DFT results

According to DFT-PBE, vanadium on the gallium site in GaF3 (R-3c, rhombohedral) (1 in 8) has a net spin moment of the cell of 2 μB and a largest spin moment on one atom of 1.803 μB. At the DFT-PBE level, an In_Pb center (next to 6 Se) in Pb4Se3S (Pm-3m, cubic) (1 in 16) (remark: doubtful) shows a net spin moment of the cell of 0.001 μB and a largest spin moment on one atom of 0.000 μB. At the optB88-vdW level, a Hg_Al center (site 2 of 3) in InAl3O6 (R3, rhombohedral) (1 in 12) (remark: doubtful: a missing or small moment may come from starting with too little spin, or none) shows a net spin moment of the cell of 0.000 μB and a largest spin moment on one atom of 0.000 μB. At the DFT-PBE level, a Pb_Li center in Na2Li2Ba3SrH12 (P-4m2, tetragonal) (1 in 4) (remark: doubtful: the moment doesn't fit the electron count, so bands are partly filled on this k-mesh) shows a net spin moment of the cell of 0.705 μB and a largest spin moment on one atom of 0.072 μB. At the PBEsol+U+D3(BJ) level, a Va_Zn⁰ center (site 1 of 3) in MgZn2O3 (Pmm2, orthorhombic) (24-atom cell) shows a net spin moment of the cell of 2 μB and a largest spin moment on one atom of 0.361 μB. At the rev-vdW-DF2 level, a H_i⁰ center in graphite (C) (P63/mmc, hexagonal) (36-atom cell) (remark: doubtful: the moment doesn't fit the electron count, so bands are partly filled on this k-mesh) shows a net spin moment of the cell of 0.750 μB and a largest spin moment on one atom of 0.071 μB. According to DFT-PBEsol, a Va_Mg⁰ center in MgSb2O6 (P42/mnm, tetragonal) (36-atom cell) (remark: doubtful: the moment doesn't fit the electron count, so bands are partly filled on this k-mesh) has a net spin moment of the cell of 1.05 μB and a largest spin moment on one atom of 0.349 μB. At the DFT-PBE level, a Si_As center in Tl3AsO4 (P63, hexagonal) (1 in 4) (remark: doubtful) shows a net spin moment of the cell of 0.334 μB and a largest spin moment on one atom of 0.044 μB. At the DFT-PBEsol level, an O_i⁰ center in Cu2InGaO4 (P-3m1, trigonal) (32-atom cell) (remark: doubtful: the moment doesn't fit the electron count, so bands are partly filled on this k-mesh) shows a net spin moment of the cell of 0.864 μB and a largest spin moment on one atom of 0.168 μB. At the r²SCAN+rVV10 level, a Fe_Co center in stannite Cu2CoSnS4 (1 in 4) shows a net spin moment of the cell of 1 μB and a largest spin moment on one atom of 3.197 μB. According to DFT-PBE, a Va_Si⁰ center (site 1 of 2) in SnGeSi2O8 (Imm2, orthorhombic) (36-atom cell) (remark: doubtful: the moment doesn't fit the electron count, so bands are partly filled on this k-mesh) has a net spin moment of the cell of 3.805 μB and a largest spin moment on one atom of 0.545 μB. According to DFT-PBE, a Va_Ge⁰ center (site 1 of 6) in Ge6Si (C2/m, monoclinic) (42-atom cell) (remark: doubtful) has a net spin moment of the cell of 0.148 μB and a largest spin moment on one atom of 0.018 μB. At the DFT (r2SCAN) level, a Va_Al⁰ center in wurtzite AlN (36-atom cell) shows a net spin moment of the cell of 3 μB and a largest spin moment on one atom of 0.460 μB. According to DFT-PBEsol, a Va_Ti⁰ center (site 1 of 3) in ZrTi3O8 (Pm, monoclinic) (24-atom cell) has a net spin moment of the cell of 2 μB and a largest spin moment on one atom of 0.810 μB. According to DFT-PBEsol, a C_N center (next to 3 Ga and 3 Y) in YScGaN3 (P3m1, trigonal) (under -3% of biaxial strain in the (0001) plane, 1 in 12) (remark: doubtful: the moment doesn't fit the electron count, so bands are partly filled on this k-mesh) has a net spin moment of the cell of 0.790 μB and a largest spin moment on one atom of 0.172 μB. According to DFT (r2SCAN), a Hg_Lu center in LuAl3O6 (R3, rhombohedral) (1 in 4) has a net spin moment of the cell of 1 μB and a largest spin moment on one atom of 0.129 μB. According to DFT-PBEsol, Ti substituting for Mn in MnAuSb (F-43m) (1 in 8) (remark: not the ground state) has a net spin moment of the cell of 32.73 μB and a largest spin moment on one atom of 4.069 μB. According to DFT-PBEsol, a N_O center in layered alpha-LiAlO2 (under -0.75% of biaxial strain in the (0001) plane ({111} on the underlying cubic axes), 1 in 14) has a net spin moment of the cell of 1 μB and a largest spin moment on one atom of 0.466 μB. According to SCAN, a H_i⁰ center in CaFCl (P63/mmc, hexagonal) (24-atom cell) has a net spin moment of the cell of 1 μB and a largest spin moment on one atom of 0.351 μB. According to DFT-PBE, a Va_Ti⁰ center in TiO2 (Pnma, orthorhombic) (24-atom cell) has a net spin moment of the cell of 2 μB and a largest spin moment on one atom of 0.693 μB. At the SCAN level, Ti substituting for Y in YAlO3 (R32) (25% Ti) shows a net spin moment of the cell of 1 μB and a largest spin moment on one atom of 0.726 μB. According to DFT (LDA), a Pb_In center (site 4 of 4) in In4Se3S (P3m1, trigonal) (under +1% of biaxial strain in the (0001) plane, 6.25% Pb) (remark: doubtful: the moment doesn't fit the electron count, so bands are partly filled on this k-mesh) has a net spin moment of the cell of 0.585 μB and a largest spin moment on one atom of 0.160 μB. At the r²SCAN+rVV10 level, a Cd_Ga center (site 3 of 4) in Ga4SeS3 (P3m1, trigonal) (1 in 16) (remark: doubtful: the moment doesn't fit the electron count, so bands are partly filled on this k-mesh) shows a net spin moment of the cell of 0.778 μB and a largest spin moment on one atom of 0.069 μB. At the DFT (LDA) level, a Sc_i⁰ center in half-Heusler ScNiSb (F-43m, cubic) (24-atom cell) (remark: doubtful) shows a net spin moment of the cell of 0.000 μB and a largest spin moment on one atom of 0.000 μB.